| formula | symmetry | functional | calculated band gap [eV] |
|---|---|---|---|
| monoclinic PtZr<sub>4</sub>HfS<sub>12</sub> | C2/m | MVS | 1.4 |